Calculated properties

a bilayer of GaSe-type Ga2SSe (S-Ga-Ga-Se from the bottom) on SnS2 in AbC BaaB stacking (stacking order: bottom → top, anions: uppercase, in-plane lattices: strained to match) was studied in rev-vdW-DF2 with spin-orbit coupling (remark: not checked against measurements), where its valence band maximum relative to the vacuum above (at 0.24 of the way from Γ to K) equals -5.974 eV, its share of the valence band maximum on layer 1 from the bottom equals 10 %, its share of the valence band maximum on layer 2 from the bottom equals 90 %, its conduction band minimum relative to the vacuum above (at M) equals -5.221 eV, its share of the conduction band minimum on layer 1 from the bottom equals 99 % and its share of the conduction band minimum on layer 2 from the bottom equals 1 %.
HfSSe (S/Hf/Se, bottom to top) atop monolayer HfS<sub>2</sub>, AbC AcB stacking (stacking order: bottom → top, anions: uppercase, in-plane lattices: strained to match) was studied in rev-vdW-DF2 (remark: not checked against measurements), where its valence band maximum relative to the vacuum above equals -5.833 eV and its conduction band minimum relative to the vacuum above equals -5.285 eV.
Within HSE06 on r²SCAN+rVV10 geometries, α-In<sub>2</sub>Se<sub>3</sub>-structured bilayer In<sub>2</sub>S<sub>3</sub> with cation coordination 4-6-6-4 and site sequence AbBcA BaCcB from bottom to top (biaxial strain of +2%, stacking sequence read from the bottom up, capital letters denote anions) (remark: not checked against measurements) is found to have a valence band maximum relative to the vacuum above (at 0.41 of the way from Γ to K) of -5.955 eV, a share of the valence band maximum on layer 1 from the bottom of 49 %, a share of the valence band maximum on layer 2 from the bottom of 51 %, a conduction band minimum relative to the vacuum above (at Γ) of -4.293 eV, a share of the conduction band minimum on layer 1 from the bottom of 56 % and a share of the conduction band minimum on layer 2 from the bottom of 44 %.
Within DFT-PBEsol, a single layer of NbOI<sub>2</sub>-type NbOBr<sub>2</sub> (+2% strain along the halide-bridged axis only, chain axis clamped, geometry relaxed from a polar starting point) (remark: not checked against measurements) is found to have a valence band maximum relative to the vacuum above of -5.597 eV and a conduction band minimum relative to the vacuum above of -4.867 eV.
parallel bilayer CdBr<sub>2</sub> with AbC BcA stacking (stacking written from the bottom layer up, anion sites capitalized) was studied in r²SCAN+rVV10 (remark: not checked against measurements), where its valence band maximum relative to the vacuum above (at Γ) equals -7.546 eV, its share of the valence band maximum on layer 1 from the bottom equals 50 %, its share of the valence band maximum on layer 2 from the bottom equals 50 %, its conduction band minimum relative to the vacuum above (at Γ) equals -3.844 eV, its share of the conduction band minimum on layer 1 from the bottom equals 50 % and its share of the conduction band minimum on layer 2 from the bottom equals 50 %.
Within rev-vdW-DF2, a bilayer of GaSe-type Ga2SSe (S-Ga-Ga-Se from the bottom) on H-MoTe2 in AbA CbbC stacking (stacking order: bottom → top, anions: uppercase, in-plane lattices: strained to match) (remark: not checked against measurements) is found to have a valence band maximum relative to the vacuum above of -4.941 eV and a conduction band minimum relative to the vacuum above of -3.982 eV.
Within optB86b-vdW, a parallel bilayer of CdI2-type ZnBr2 on HfSe2 in AbC AbC stacking (sites lettered from the bottom, anions in capitals, strained to a common lattice) (remark: not checked against measurements) is found to have a valence band maximum relative to the vacuum above of -5.535 eV and a conduction band minimum relative to the vacuum above of -5.042 eV.
Within rev-vdW-DF2 with spin-orbit coupling, PtSSe (Se/Pt/S, bottom to top) atop monolayer HfS<sub>2</sub>, AbC AcB stacking (stacking order: bottom → top, anions: uppercase, in-plane lattices: strained to match) (remark: not checked against measurements) is found to have a valence band maximum relative to the vacuum above (at 0.41 of the way from Γ to K) of -6.431 eV, a share of the valence band maximum on layer 1 from the bottom of 0.00 %, a share of the valence band maximum on layer 2 from the bottom of 100 %, a conduction band minimum relative to the vacuum above (at M) of -6.054 eV, a share of the conduction band minimum on layer 1 from the bottom of 99 % and a share of the conduction band minimum on layer 2 from the bottom of 1 %.
a bilayer of GaSe-type Ga2SSe (Se-Ga-Ga-S from the bottom) on PtSe2 in AbC AbbA stacking (stacking order: bottom → top, anions: uppercase, in-plane lattices: strained to match) was studied in optB86b-vdW (remark: not checked against measurements), where its valence band maximum relative to the vacuum above equals -5.659 eV and its conduction band minimum relative to the vacuum above equals -4.496 eV.
Within rev-vdW-DF2 with spin-orbit coupling, parallel bilayer GaS with AbbA BccB stacking (biaxial strain of +4%, stacking sequence read from the bottom up, capital letters denote anions) (remark: not checked against measurements) is found to have a valence band maximum relative to the vacuum above (at 0.18 of the way from Γ to K) of -5.982 eV, a share of the valence band maximum on layer 1 from the bottom of 50 %, a share of the valence band maximum on layer 2 from the bottom of 50 %, a conduction band minimum relative to the vacuum above (at Γ) of -4.811 eV, a share of the conduction band minimum on layer 1 from the bottom of 48 % and a share of the conduction band minimum on layer 2 from the bottom of 52 %.
Within r²SCAN+rVV10, a bilayer of H-WSeTe (Te-W-Se from the bottom) on H-WSeTe (Se-W-Te from the bottom) in AbA BcB stacking (stacking written from the bottom layer up, anion sites capitalized) (remark: not checked against measurements) is found to have a valence band maximum relative to the vacuum above (at K) of -5.524 eV, a share of the valence band maximum on layer 1 from the bottom of 1 %, a share of the valence band maximum on layer 2 from the bottom of 99 %, a conduction band minimum relative to the vacuum above (at 0.58 of the way from Γ to K) of -4.097 eV, a share of the conduction band minimum on layer 1 from the bottom of 58 % and a share of the conduction band minimum on layer 2 from the bottom of 42 %.
a bilayer of α-In2Se3-type Al2Te3 (fourfold side up) on α-In2Se3-type Al2Te3 (fourfold side down) in AbBcA CaBbC stacking (stacking written from the bottom layer up, anion sites capitalized) was studied in HSE06 on r²SCAN+rVV10 geometries (remark: not checked against measurements), where its valence band maximum relative to the vacuum above (at 0.30 of the way from Γ to M) equals -4.559 eV, its share of the valence band maximum on layer 1 from the bottom equals 50 %, its share of the valence band maximum on layer 2 from the bottom equals 50 %, its conduction band minimum relative to the vacuum above (at M) equals -3.265 eV, its share of the conduction band minimum on layer 1 from the bottom equals 50 % and its share of the conduction band minimum on layer 2 from the bottom equals 50 %.
Within DFT (LDA), an SnS-type monolayer of SnGeSSe (Ge and Se above, Sn and S below) (relaxed from a polar start) (remark: not checked against measurements) is found to have a valence band maximum relative to the vacuum above of -4.729 eV and a conduction band minimum relative to the vacuum above of -3.790 eV.
Within HSE06 on r²SCAN+rVV10 geometries, a bilayer of HfSSe (S-Hf-Se from the bottom) on SnS2 in AbC AbC stacking (sites lettered from the bottom, anions in capitals, strained to a common lattice) (remark: not checked against measurements) is found to have a valence band maximum relative to the vacuum above (at Γ) of -6.333 eV, a share of the valence band maximum on layer 1 from the bottom of 0.00 %, a share of the valence band maximum on layer 2 from the bottom of 100 %, a conduction band minimum relative to the vacuum above (at M) of -5.039 eV, a share of the conduction band minimum on layer 1 from the bottom of 56 % and a share of the conduction band minimum on layer 2 from the bottom of 44 %.
Within DFT (r2SCAN), SnSiSSe in SnS-type monolayer form, Si and S up, Sn and Se down (relaxed from a polar initial structure) (remark: not checked against measurements; another form is lower than the polar one) is found to have a valence band maximum relative to the vacuum above of -5.703 eV and a conduction band minimum relative to the vacuum above of -4.715 eV.
an AbbA BaC-stacked antiparallel bilayer of CdI<sub>2</sub>-type ZnBr<sub>2</sub> on GaSe (stacking order: bottom → top, anions: uppercase, in-plane lattices: strained to match) was studied in DFT (LDA) (remark: not checked against measurements), where its valence band maximum relative to the vacuum above equals -5.895 eV and its conduction band minimum relative to the vacuum above equals -3.900 eV.
Within DFT (LDA), WS<sub>2</sub> 6-layer stack, stacking order AbA CaC AbA CaC AbA BcB (bottom to top) (stacking written from the bottom layer up, anion sites capitalized) (remark: not checked against measurements) is found to have a valence band maximum relative to the vacuum above of -5.369 eV and a conduction band minimum relative to the vacuum above of -4.440 eV.
Within rev-vdW-DF2 with spin-orbit coupling, ZrSSe (Se/Zr/S, bottom to top) atop monolayer PtSe<sub>2</sub>, AbC BaC stacking (stacking order: bottom → top, anions: uppercase, in-plane lattices: strained to match) (remark: not checked against measurements) is found to have a valence band maximum relative to the vacuum above (at 0.21 of the way from Γ to K) of -5.632 eV, a share of the valence band maximum on layer 1 from the bottom of 84 %, a share of the valence band maximum on layer 2 from the bottom of 16 %, a conduction band minimum relative to the vacuum above (at M) of -5.358 eV, a share of the conduction band minimum on layer 1 from the bottom of 1 % and a share of the conduction band minimum on layer 2 from the bottom of 99 %.
Within DFT (LDA), an antiparallel bilayer of MgCl2 on PtS2 in AbC AcB stacking (sites lettered from the bottom, anions in capitals, strained to a common lattice) (remark: not checked against measurements) is found to have a valence band maximum relative to the vacuum above of -6.247 eV and a conduction band minimum relative to the vacuum above of -4.527 eV.
an NbOI<sub>2</sub>-type monolayer of NbOFCl (F above, Cl below) (relaxed from a polar initial structure) was studied in DFT-PBEsol (remark: not checked against measurements; another form is lower than the polar one), where its valence band maximum relative to the vacuum above equals -6.340 eV and its conduction band minimum relative to the vacuum above equals -5.931 eV.
SnSSe (S/Sn/Se, bottom to top) atop monolayer PtSe<sub>2</sub>, AbC AcB stacking (stacking order: bottom → top, anions: uppercase, in-plane lattices: strained to match) was studied in rev-vdW-DF2 with spin-orbit coupling (remark: not checked against measurements; rough, as the gap is nearly or fully closed), where its valence band maximum relative to the vacuum above (at 0.34 of the way from Γ to K) equals -5.337 eV, its share of the valence band maximum on layer 1 from the bottom equals 88 %, its share of the valence band maximum on layer 2 from the bottom equals 12 %, its conduction band minimum relative to the vacuum above (at M) equals -5.336 eV, its share of the conduction band minimum on layer 1 from the bottom equals 3 % and its share of the conduction band minimum on layer 2 from the bottom equals 97 %.
Within DFT (LDA), an AbC BcA-stacked parallel MgCl<sub>2</sub>-on-PtSe<sub>2</sub> heterobilayer (stacking order: bottom → top, anions: uppercase, in-plane lattices: strained to match) (remark: not checked against measurements) is found to have a valence band maximum relative to the vacuum above of -5.655 eV and a conduction band minimum relative to the vacuum above of -4.315 eV.
Within r²SCAN+rVV10, a bilayer of GaSe-type Ga2SSe (S-Ga-Ga-Se from the bottom) on HfS2 in AbC AbbA stacking (stacking order: bottom → top, anions: uppercase, in-plane lattices: strained to match) (remark: not checked against measurements) is found to have a valence band maximum relative to the vacuum above (at 0.17 of the way from Γ to K) of -6.073 eV, a share of the valence band maximum on layer 1 from the bottom of 13 %, a share of the valence band maximum on layer 2 from the bottom of 87 %, a conduction band minimum relative to the vacuum above (at M) of -4.879 eV, a share of the conduction band minimum on layer 1 from the bottom of 99 % and a share of the conduction band minimum on layer 2 from the bottom of 1 %.
Within DFT (r2SCAN), NbOI<sub>2</sub>-structured NbOI<sub>2</sub> in the monolayer limit (+2% strain along the halide-bridged axis only, chain axis clamped, geometry relaxed from a polar starting point) (remark: not checked against measurements) is found to have a valence band maximum relative to the vacuum above of -5.497 eV and a conduction band minimum relative to the vacuum above of -4.388 eV.
Within optB86b-vdW, a bilayer of WSiGeN4 (N-Si-N-W-N-Ge-N from the bottom) on WSiGeN4 (N-Ge-N-W-N-Si-N from the bottom) in AbBcBbA BaAcAaB stacking (stacking written from the bottom layer up, anion sites capitalized) (remark: not checked against measurements) is found to have a valence band maximum relative to the vacuum above of -5.631 eV and a conduction band minimum relative to the vacuum above of -3.995 eV.
Within HSE06 on r²SCAN+rVV10 geometries, a bilayer of GaSe-type GaInS2 (S-In-Ga-S from the bottom) on GaSe in AbbA BaaB stacking (stacking order: bottom → top, anions: uppercase, in-plane lattices: strained to match) (remark: not checked against measurements) is found to have a valence band maximum relative to the vacuum above (at 0.17 of the way from Γ to K) of -5.869 eV, a share of the valence band maximum on layer 1 from the bottom of 85 %, a share of the valence band maximum on layer 2 from the bottom of 15 %, a conduction band minimum relative to the vacuum above (at Γ) of -3.890 eV, a share of the conduction band minimum on layer 1 from the bottom of 5 % and a share of the conduction band minimum on layer 2 from the bottom of 95 %.
monolayer MgCl<sub>2</sub> on monolayer ZrS<sub>2</sub> (parallel, AbC AbC stacking) (stacking order: bottom → top, anions: uppercase, in-plane lattices: strained to match) was studied in DFT (LDA) (remark: not checked against measurements), where its valence band maximum relative to the vacuum above equals -6.340 eV and its conduction band minimum relative to the vacuum above equals -5.455 eV.
monolayer SnS2 on a polar monolayer of α-In2Se3-type In2Te3 (2×2 on √3×√3 cells, rotated by 30°, the polar layer strained to fit, the polar layer's dipole towards SnS2, which lies on its fourfold side) was studied in optB86b-vdW (remark: not checked against measurements; rough, as the gap is nearly or fully closed), where its valence band maximum relative to the vacuum above equals -5.394 eV and its conduction band minimum relative to the vacuum above equals -5.469 eV.
Within optB86b-vdW, 2L MgBr<sub>2</sub> with antiparallel AbC-AcB stacking order (stacking written from the bottom layer up, anion sites capitalized) (remark: not checked against measurements) is found to have a valence band maximum relative to the vacuum above of -7.444 eV and a conduction band minimum relative to the vacuum above of -2.834 eV.
a bilayer of PtSSe (Se-Pt-S from the bottom) on H-MoTe2 in AbA BaC stacking (stacking order: bottom → top, anions: uppercase, in-plane lattices: strained to match) was studied in rev-vdW-DF2 (remark: not checked against measurements), where its valence band maximum relative to the vacuum above equals -6.024 eV and its conduction band minimum relative to the vacuum above equals -5.124 eV.